Computed values

When Bi2Sn2Te5 in P-3m1 is calculated with r²SCAN and r²SCAN+rVV10, the ωLO,max is 141 1/cm.
We ran r2SCAN on zinc rhodium oxide spinel and found that its ωLO,max is 626 1/cm.
When AuF₆Pd₂ in C2/m is calculated with r²SCAN+rVV10 and HSE06, the ωLO,max is 598 1/cm.
We ran r²SCAN and r²SCAN+rVV10 on BaOTeZn in P6₃mc and found that its ωLO,max is 579 1/cm.